{"formula": "rhombohedral Pb₄SnSe₂Te₃", "sg": "R3m", "xc": "BEEF-vdW", "calculated smallest direct gap [eV]": 0.502}
{"formula": "WMo2O8", "sg": "P-3m1", "case": "+2% biaxial strain in the (001) plane", "xc": "PBEsol+DMFT", "largest lasting moment of a d shell in the paramagnet [μB]": 0.120, "largest instantaneous moment of a d shell [μB]": 1.593, "mass enhancement of the quasiparticles": 1.073}
{"formula": "tetragonal MnFeCoNi", "sg": "I-4m2", "xc": "LDA", "volume [Å³ per atom]": 10.0}
{"formula": "tetragonal Ga₂CS", "sg": "I-42d", "case": "on the lattice of Al2CS", "xc": "HSEsol", "electron effective mass [electron masses]": 0.33}
{"formula": "Fe3Al2Ga", "sg": "P-3m1", "xc": "LDA", "volume [Å³ per atom]": 11.2}
{"formula": "monoclinic Co₃Ir₂Si₅", "sg": "C2/m", "xc": "r2SCAN", "mean distance from the Ir site to its 12 nearest neighbours [Å]": 2.601}
{"formula": "rhombohedral Hg₂Zn₃S₂Te₃", "sg": "R3m", "case": "-1.5% uniaxial strain along [1-100]", "xc": "Stillinger-Weber (force field)", "volume [Å³ per atom]": 26.6}
{"formula": "MnCu2Ga", "sg": "F-43m", "xc": "rSCAN", "remark": "doubtful: it includes the strain energy of another functional's geometry", "energy relative to the Fm-3m structure [meV/atom]": 34.15}
{"formula": "trigonal WMo₂SnSe₈", "sg": "P3m1", "xc": "r2SCAN+D3(BJ)", "volume [Å³ per atom]": 21.7}
{"formula": "tetragonal CaAgTeF", "sg": "P4/nmm", "case": "+0.5% uniaxial strain along [001]", "xc": "PBEsol", "electron effective mass [electron masses]": 0.21}
{"formula": "Hf3ZrN4O2", "sg": "Amm2", "xc": "PBEsol", "volume [Å³ per atom]": 17.1}
{"formula": "orthorhombic Ti₂Pt₃Ni₃", "sg": "Pmmm", "case": "+1% uniaxial strain along [010]", "xc": "r2SCAN", "volume [Å³ per atom]": 13.4}
{"formula": "Rb4CuAgP2", "sg": "Cm", "xc": "PBEsol", "volume [Å³ per atom]": 29.3}
{"formula": "monoclinic NiPtBi₃", "sg": "P2₁/m", "case": "+1.5% uniaxial strain along [001], other dimensions held", "xc": "PBEsol", "calculated band gap [eV]": 0.00}
{"formula": "cubic Mn₃Pt", "sg": "Pm-3n", "case": "spins 120° order", "xc": "PBEsol", "magnetic moment [μB per atom]": 0.00}
{"formula": "CdHgZn2Te4", "sg": "Cm", "case": "+0.5% biaxial strain in the (001) plane", "xc": "r2SCAN", "volume [Å³ per atom]": 32.0}
{"formula": "orthorhombic SnBrI", "sg": "Pnma", "case": "on the lattice of SnClI", "xc": "r2SCAN+rVV10", "hole mass (harmonic mean over directions) [m_e]": 0.472, "shear modulus (Hill average) [GPa]": 13.89, "Young's modulus (Hill average) [GPa]": 35.22, "Poisson's ratio (Hill average)": 0.268}
{"formula": "orthorhombic V₁₁Co", "sg": "Immm", "xc": "MEAM (force field)", "lowest optical phonon at the zone centre (negative if imaginary) [cm⁻¹]": 112.7}
{"formula": "monoclinic AsSe₂", "sg": "C2/m", "xc": "RS-DDH", "calculated smallest direct gap [eV]": 1.413}
{"formula": "monoclinic GaAl₃P₃As", "sg": "Pm", "xc": "HSE06", "shortest distance from P to its first shell of neighbours [Å]": 2.363, "longest distance from P to its first shell of neighbours [Å]": 2.390}
{"formula": "tetragonal Ru₂MoNiAl₄", "sg": "P4mm", "xc": "mTASK", "density of states within about 0.2 eV of the Fermi level [states/eV per atom]": 0.506}
{"formula": "orthorhombic CBrN", "sg": "Imm2", "xc": "rVV10", "hole mass (harmonic mean over directions) [m_e]": 1.352}
{"formula": "hexagonal CuCN", "sg": "P6mm", "case": "on the lattice of AuCN", "xc": "rev-vdW-DF2", "electron effective mass [electron masses]": 0.42}
{"formula": "tetragonal VNbO₅", "sg": "P4/nmm", "case": "+0.75% uniaxial strain along [100]", "xc": "rev-vdW-DF2", "volume [Å³ per atom]": 13.4}